Simulation summary

The reaction WF6 → WF5* + F* (dissociative adsorption) on (2×1) oxygen-covered Mo(110) surface at half-monolayer coverage in threefold sites (A = 1.12 nm² per surface cell) was studied in rev-vdW-DF2//r2SCAN+rVV10 (remark: not checked against measurements; other bonds change too), where its reaction energy (from the separated reactants to the product) equals -1.19 eV.

Within r2SCAN-D4//ωB97X-D3(BJ), the gas-phase dissociative electron attachment e⁻ + Mo(O)MeCl → MoOCl + CH3⁻ (remark: not checked against measurements) is found to have a thermochemical threshold energy at 0 K of 2.79 eV.

amorphous Ga2O3 with one O atom replaced by F (at an O site with original Ga–O bond lengths of 1.85, 1.85 and 1.96 Å) was studied in DD-PBE0 (remark: a learned potential made the glass; not checked against measurements; one site in one model), where its reaction energy of filling the O vacancy (negative if favourable) (from ½F2, charge 0 when empty and +1 when filled, Fermi level at the conduction band minimum) equals -3.55 eV and its reaction energy of filling the O vacancy (negative if favourable) (from ½F2, charge +2 when empty and +1 when filled, Fermi level at the conduction band minimum) equals -5.95 eV.

perovskite CaTiO3 with 1 Al substituting for Ti and 1 H interstitial per 8 formula units (minimum-energy configuration among those sampled, fully optimized, P1 symmetry, a ≤ b ≤ c in pseudocubic notation) was studied in GGA-PBEsol (remark: not checked against measurements; includes local shifts around the defects), where its mean polar displacement of Ti along a equals 0.009 Å, its mean polar displacement of Ti along b equals 0.018 Å and its mean polar displacement of Ti along c equals 0.050 Å.

Zr(NEtMe)4 adsorbed on bare α-Al2O3(0001) (not dissociated, surface concentration 0.73E14 cm-2) was studied in HSE06-D3//r2SCAN+rVV10 (remark: not checked against measurements), where its adsorption energy (negative if bound) equals -6.66 eV.

wurtzite AlN with 8.33% Zn and 8.33% Si on the cation sublattice (film orientation (0001), -3% biaxial strain, Al40Zn4Si4N48 simulation cell, one quasi-random structure) was studied in r2SCAN meta-GGA (remark: the same calculation in r2SCAN+rVV10 missed its lab check), where its optical permittivity perpendicular to c equals 4.25 and its optical permittivity along c equals 4.55.

Within r2SCAN meta-GGA, a vacancy of Ga in CuAu-I ordered InGaAs2 in P-4m2 (net spin 1 μB at charge -2 and 0 μB at charge -3) (remark: one charge would lose its carrier to a band; such values missed their lab check) is found to have an effective phonon energy (charge -2, along the -2/-3 configuration coordinate) of 9 meV, a relaxation energy (charge -3, from the geometry of charge -2) of 0.11 eV, a Huang Rhys factor (charge -3, from the geometry of charge -2) of 8.7 and an effective phonon energy (charge -3, along the -2/-3 configuration coordinate) of 12 meV.

The reaction F* + H* → HF(g) (recombinative desorption) at an atom of a step's edge and a top atom bonded to it (Si-F and C-H) on stepped (000-1) surface of 4H-SiC (bilayer step height), all other surface sites capped by H (A = 2.62 nm² per surface cell) was studied in transition-state theory on HSE06-D3(BJ)//r2SCAN+rVV10 (remark: r2SCAN+rVV10 missed its lab check on barriers; the products lie above the transition state; the saddle may be that of another motion), where its log10 of the rate constant of crossing the barrier in s⁻¹ (1100 °C) equals -0.3, its log10 of the rate constant of crossing the barrier in s⁻¹ (1350 °C) equals 2.0 and its log10 of the rate constant of crossing the barrier in s⁻¹ (1600 °C) equals 3.7.

the gas-phase ion-pair formation e⁻ + WCl5(NEtMe) → WCl4(NEtMe)⁺ + Cl⁻ + e⁻ was studied in B2GP-PLYP-D3(BJ)//ωB97X-D3(BJ) (remark: not checked against measurements), where its thermochemical threshold energy at 0 K equals 6.44 eV.

The As(i) defect in B-Nb2O5 was studied in r2SCAN meta-GGA, where its distance from the As atom to its nearest neighbour, O (charge +5) equals 1.79 Å, its distance from the As atom to its nearest neighbour, O (charge +3) equals 1.93 Å and its distance from the As atom to its nearest neighbour, O (charge -1) equals 1.99 Å.

an extra Cs atom in fluorosilicate glass (SiOF) with 7% F (charge +1, Fermi level at mid-gap, mean over cells' lowest sites) was studied in HSE06 on r2SCAN geometries (remark: not checked against measurements; the glass is a bond-switching model), where its solution energy (against a free Cs atom) equals -3.54 eV.

interstitial H near the interface of SiO2 on Si0.75Ge0.25(001) strained to Si (6.8 Å into the Si0.75Ge0.25 from interface 2, bonded to 1 Ge + 1 Si at charge +1, bonded to 1 Si at charge -1) was studied in HSE06 hybrid DFT (remark: one site in one model; a metastable level; this method missed its lab check), where its vertical level above valence band of Si0.75Ge0.25 (charge 0 to +1) equals 0.59 eV, its relaxation energy after the vertical transition (charge 0 to +1) equals 0.06 eV and its mass-weighted displacement ΔQ between the charge states (+1/0) equals 1.2 amu^½ Å.